With HSE06-D3(BJ)//r²SCAN+rVV10 with a CCSD(T) cluster correction, we obtain for the etch step (*O)(*Si)(*SiH)SiH + HCl(g) → (*Si)(*SiH)SiHCl + *OH (HCl breaking the Si-O back bond; O inserted in one of its back bonds) on Si(100)-(2×1):H with one H per dimer atom (cell area 1.18 nm²) (remark: not checked against measurements) an adsorption energy before reaction (negative if bound) of -0.29 eV and a reaction energy (from the separated reactants to the product) of 0.64 eV.

Calculations on the etch step (*O)SiF3 + HBr(g) → *OH + SiBrF3(g) (HBr breaking the last Si-O back bond; once the site has reacted with 2 HF) on a-SiO2 with 4.1 surface OH sites per nm² (Si site, reactant r(Si-F) = 1.56, 1.57, 1.57 Å and r(Si-O) = 1.60 Å, rupture of the 1.60 Å bond, A_cell = 1.45 nm²) with HSE06-D3(BJ)//r²SCAN+rVV10 with a CCSD(T) cluster correction (remark: not checked against measurements; one patch of a glass that a learned potential made; one site of one small amorphous model; the surface is metastable, as it has a lower form) yield an adsorption energy before reaction (negative if bound) of -0.39 eV, a reaction energy (from the separated reactants to the separated products) of 0.66 eV and a reaction energy (from the separated reactants to the adsorbed products, before desorption) of 0.24 eV.

Calculations on the etch step (*Ge)(*Si)GeCl2 + Cl2(g) → (*Si)GeCl3 + *GeCl (Cl2 breaking the Ge-Ge back bond; once the site has reacted with 1 Cl2) on Cl-terminated Si0.5Ge0.5(100)-(2×1) with one Cl per dimer atom (at the Ge that starts bonded to Cl at 2.18, Cl at 2.27, Si at 2.44 and Ge at 2.52 Å, whose 2.52 Å bond breaks, 1.22 nm² cell) with HSE06-D3(BJ)//r²SCAN+rVV10 with a ωB97M-V cluster correction (remark: not checked against measurements; includes the strain of a crowded layer; one random arrangement of the alloy) yield an adsorption energy before reaction (negative if bound) of -0.10 eV and a reaction energy (from the separated reactants to the product) of -1.87 eV.